{"compound": "Co2NiIrAl4", "space_group": "R-3m, No. 166", "system": "Ir–Ni antisite pair, charge: 0", "method": "DFT (r2SCAN)", "energy required to interchange two atoms on nearby lattice sites [eV]": 0.05}
{"compound": "Y4RuCu3", "space_group": "P4/mmm, No. 123", "system": "Cu–Ru antisite pair, charge: 0", "method": "DFT (r2SCAN)", "energy required to interchange two atoms on nearby lattice sites [eV]": 0.03}
{"compound": "VAl10", "space_group": "Fd-3m, No. 227", "system": "Al–V antisite pair, charge: 0", "method": "DFT (r2SCAN)", "energy required to interchange two atoms on nearby lattice sites [eV]": 2.82}
{"compound": "β-iron monoboride", "system": "B–Fe antisite pair, charge: 0", "method": "DFT (r2SCAN)", "remark": "ends as another defect, in which an exchanged atom lies far from the site that it was given", "energy required to interchange two atoms on nearby lattice sites [eV]": 3.93}
{"compound": "Lu2GeO5", "space_group": "P21/c, No. 14", "system": "Ge–Lu antisite pair, charge: 0", "method": "DFT (r2SCAN)", "energy required to interchange two atoms on nearby lattice sites [eV]": 2.80}
{"compound": "B2 strontium sulphide", "system": "S–Sr antisite pair, charge: 0", "method": "DFT (r2SCAN)", "energy required to interchange two atoms on nearby lattice sites [eV]": 3.81}
{"compound": "1T-vanadium(IV) selenide", "space_group": "P-3m1, No. 164", "system": "Se–V antisite pair, charge: 0", "method": "r2SCAN+rVV10", "remark": "ends as another defect, in which an exchanged atom lies far from the site that it was given", "energy required to interchange two atoms on nearby lattice sites [eV]": 3.01}
{"compound": "TaVO5", "space_group": "P21/c", "system": "Ta and V on each other's sites, charge: 0", "method": "DFT (r2SCAN)", "energy required to interchange two atoms on nearby lattice sites [eV]": 1.61}
{"compound": "La21Mn8C12Bi7", "space_group": "Fm-3m, No. 225", "system": "La–Mn antisite pair, charge: 0", "method": "DFT (r2SCAN)", "remark": "ends as another defect, in which an exchanged atom lies far from the site that it was given", "energy required to interchange two atoms on nearby lattice sites [eV]": 3.41}
{"compound": "Pd5Ga3", "space_group": "Pbam, No. 55", "system": "Ga–Pd antisite pair, charge: 0", "method": "DFT (r2SCAN)", "energy required to interchange two atoms on nearby lattice sites [eV]": 1.23}
{"compound": "Nd2Co3Al9", "space_group": "Cmcm", "system": "Al and Co on each other's sites, charge: 0", "method": "DFT (r2SCAN)", "energy required to interchange two atoms on nearby lattice sites [eV]": 1.07}
{"compound": "Pd7Ga3", "space_group": "C2/m, No. 12", "system": "Ga–Pd antisite pair, charge: 0", "method": "DFT (r2SCAN)", "energy required to interchange two atoms on nearby lattice sites [eV]": 1.26}
{"compound": "SrPdIn2", "space_group": "Cmcm, No. 63", "system": "In–Pd antisite pair, charge: 0", "method": "DFT (r2SCAN)", "energy required to interchange two atoms on nearby lattice sites [eV]": 1.24}
{"compound": "Nb6Co7 μ phase", "system": "Co–Nb antisite pair, charge: 0", "method": "DFT (r2SCAN)", "energy required to interchange two atoms on nearby lattice sites [eV]": 0.58}
{"compound": "H-type La2Si2O7", "space_group": "P-1", "system": "La and Si on each other's sites, charge: 0", "method": "DFT (r2SCAN)", "remark": "ends as another defect, in which an exchanged atom lies far from the site that it was given", "energy required to interchange two atoms on nearby lattice sites [eV]": 4.89}
{"compound": "LiH2C5O4", "space_group": "P-1, No. 2", "system": "C–O antisite pair, charge: 0", "method": "DFT (r2SCAN)", "remark": "ends as another defect, in which an exchanged atom lies far from the site that it was given", "energy required to interchange two atoms on nearby lattice sites [eV]": 4.35}
{"compound": "D022 TiAl3", "space_group": "I4/mmm", "system": "Al and Ti on each other's sites, charge: 0", "method": "DFT (r2SCAN)", "energy required to interchange two atoms on nearby lattice sites [eV]": 2.07}
{"compound": "Tm5Si2Sb2", "space_group": "Cmce, No. 64", "system": "Sb–Si antisite pair, charge: 0", "method": "DFT (r2SCAN)", "energy required to interchange two atoms on nearby lattice sites [eV]": 0.71}
{"compound": "Sr4RhO6", "space_group": "R-3c, No. 167", "system": "Rh–Sr antisite pair, charge: 0", "method": "DFT (r2SCAN)", "energy required to interchange two atoms on nearby lattice sites [eV]": 2.86}
{"compound": "MoAl12", "space_group": "Im-3, No. 204", "system": "Al–Mo antisite pair, charge: 0", "method": "DFT (r2SCAN)", "energy required to interchange two atoms on nearby lattice sites [eV]": 1.82}
{"compound": "h-indium manganite", "space_group": "P63cm, No. 185", "system": "In–Mn antisite pair, charge: 0", "method": "r2SCAN+U", "energy required to interchange two atoms on nearby lattice sites [eV]": 1.06}
{"compound": "skutterudite cobalt triantimonide", "system": "Co–Sb antisite pair, charge: 0", "method": "DFT (r2SCAN)", "energy required to interchange two atoms on nearby lattice sites [eV]": 5.25}
{"compound": "Zr5Sn3", "space_group": "P63/mcm, No. 193", "system": "Sn–Zr antisite pair, charge: 0", "method": "DFT (r2SCAN)", "remark": "ends as another defect, in which an exchanged atom lies far from the site that it was given", "energy required to interchange two atoms on nearby lattice sites [eV]": 3.71}
{"compound": "A15 Mo3Ge", "system": "Ge–Mo antisite pair, charge: 0", "method": "DFT (r2SCAN)", "energy required to interchange two atoms on nearby lattice sites [eV]": 2.91}
{"compound": "Zr4CN3", "space_group": "Pm-3m, No. 221", "system": "C–N antisite pair, charge: 0", "method": "DFT (r2SCAN)", "energy required to interchange two atoms on nearby lattice sites [eV]": -0.03}
{"compound": "orthorhombic perovskite strontium hafnium oxide", "space_group": "Pnma, No. 62", "system": "Hf–Sr antisite pair, charge: 0", "method": "DFT (r2SCAN)", "energy required to interchange two atoms on nearby lattice sites [eV]": 4.59}
{"compound": "Mo15S19", "space_group": "P63/m, No. 176", "system": "Mo–S antisite pair, charge: 0", "method": "DFT (r2SCAN)", "remark": "ends as another defect, in which an exchanged atom lies far from the site that it was given", "energy required to interchange two atoms on nearby lattice sites [eV]": 3.77}
{"compound": "eulytite-type BGO", "system": "Bi–Ge antisite pair, charge: 0", "method": "DFT (r2SCAN)", "energy required to interchange two atoms on nearby lattice sites [eV]": 2.60}
{"compound": "SrV4O9", "space_group": "P4/n, No. 85", "system": "Sr–V antisite pair, charge: 0", "method": "r2SCAN+U", "remark": "ends as another defect, in which an exchanged atom lies far from the site that it was given", "energy required to interchange two atoms on nearby lattice sites [eV]": 2.45}
{"compound": "LaCrGe3", "space_group": "P63/mmc, No. 194", "system": "Cr–Ge antisite pair, charge: 0", "method": "DFT (r2SCAN)", "energy required to interchange two atoms on nearby lattice sites [eV]": 2.64}
{"compound": "Ni3Sn4", "space_group": "R-3m", "system": "Ni and Sn on each other's sites, charge: 0", "method": "DFT (r2SCAN)", "energy required to interchange two atoms on nearby lattice sites [eV]": 1.90}
{"compound": "AuAl5Te8", "space_group": "P-42m, No. 111", "system": "Al–Au antisite pair, charge: 0", "method": "r2SCAN+rVV10", "energy required to interchange two atoms on nearby lattice sites [eV]": -0.07}